Calculated properties

## Al-doped rutile TiO2 with 1 Al replacing Ti and 1 interstitial H per 8 formula units, lowest-energy site configuration examined, film of (001) orientation biaxially strained to +2%, P1 space group, axes as in ideal rutile with b ≥ a
PBEsol on r²SCAN+rVV10 geometries results
remark: not checked against measurements
avg. Al Born effective charge (BEC, aa component): 3.57 e
bb component of the Born effective charge tensor averaged over Al sites: 3.50 e
average Born effective charge of Al along the c axis: 3.92 e
avg. Ti Born effective charge (BEC, aa component): 5.44 e
bb component of the Born effective charge tensor averaged over Ti sites: 5.62 e
average Born effective charge of Ti along the c axis: 6.92 e

## rutile TiO2 with 2 Ti replaced by Al and 1 oxygen vacancy in a supercell of 16 formula units, lowest arrangement found, (001) film clamped to the lattice of RuO2, space group Fmm2, the ideal rutile cell's axes a ≤ b
PBEsol on r²SCAN+rVV10 geometries results
remark: not checked against measurements; the rutile cell can't hold a distortion that may lower it
avg. Al Born effective charge (BEC, aa component): 3.92 e
bb component of the Born effective charge tensor averaged over Al sites: 3.92 e
average Born effective charge of Al along the c axis: 3.44 e
avg. Ti Born effective charge (BEC, aa component): 5.68 e
bb component of the Born effective charge tensor averaged over Ti sites: 5.68 e
average Born effective charge of Ti along the c axis: 7.07 e

## rutile-type TiO2 with 1 Al and 1 V substituted on the Ti sublattice per 16-formula-unit cell, lowest-energy config. found, stress = 0, SG Cm, ideal rutile axes, a ≤ b
PBEsol on r²SCAN+rVV10 geometries results
remark: not checked against measurements
avg. Al Born effective charge (BEC, aa component): 3.84 e
bb component of the Born effective charge tensor averaged over Al sites: 3.84 e
average Born effective charge of Al along the c axis: 3.90 e
avg. O Born effective charge (BEC, aa component): -2.94 e
bb component of the Born effective charge tensor averaged over O sites: -2.94 e
average Born effective charge of O along the c axis: -3.52 e

## RP-phase Sr3Ti2O7 co-doped with 2 La at the Sr site and 2 Al at the Ti site per 2 f.u., lowest arrangement found, stress-free, space group Cmcm, the ideal Ruddlesden-Popper cell's axes a ≤ b
PBEsol on r²SCAN+rVV10 geometries results
remark: not checked against measurements
avg. Al Born effective charge (BEC, aa component): 3.76 e
bb component of the Born effective charge tensor averaged over Al sites: 3.76 e
average Born effective charge of Al along the c axis: 3.13 e
avg. Ti Born effective charge (BEC, aa component): 5.32 e
bb component of the Born effective charge tensor averaged over Ti sites: 5.32 e
average Born effective charge of Ti along the c axis: 4.94 e